Computed values

| Crystal | Space group | Case | Method | Smallest bond length r(C–N) at the defect centre [Å] | Total spin moment m_spin [μ_B] |
|---|---|---|---|---|---|
| β-silicon nitride | P6₃/m | hafnium substituting for silicon adjacent to carbon substituting for silicon (Hf_Si–C_Si), -1 charge state, slightly distorted from Cs to C1 symmetry | r2SCAN | 1.379 | 1 |